{"formula": "CaMg3CdO5", "sg": "Imm2", "xc": "DFT (PBEsol)", "average bond length from Ca to its 6 closest atoms [angstrom]": 2.274}
{"formula": "ordered Sr0.5Ca0.5Zn2P2", "sg": "C2/m", "xc": "DFT (r2SCAN)", "average bond length from Ca to its 6 closest atoms [angstrom]": 2.985, "average bond length from Sr to its 6 closest atoms [angstrom]": 3.015}
{"formula": "Ca2Mn3O8", "sg": "C2/m", "xc": "DFT (r2SCAN)", "average bond length from Ca to its 6 closest atoms [angstrom]": 2.339}
{"formula": "Ca2MgWO6", "sg": "P21/c", "xc": "DFT (r2SCAN)", "average bond length from Ca to its 6 closest atoms [angstrom]": 2.445, "average bond length from Mg to its 6 closest atoms [angstrom]": 2.070}